Formula  Space group  Case  Functional  Result
VSe2 (vanadium(IV) selenide)  -  As_Se in a sheet, with 7.14% arsenic  PBEsol  electronic DOS in a window of about ±0.4 eV centered on the Fermi energy 0.626 states/eV per atom; spin polarization near EF 4.79 %; total spin magnetic moment of the cell 3.974 μB; maximum local spin moment 0.672 μB
rhombohedral YInCl2  R3m  -  PBE+D3(BJ)  electronic DOS in a window of about ±0.2 eV centered on the Fermi energy 1.034 states/eV per atom; Fermi velocity averaged over the Fermi surface 1.666 10⁵ m/s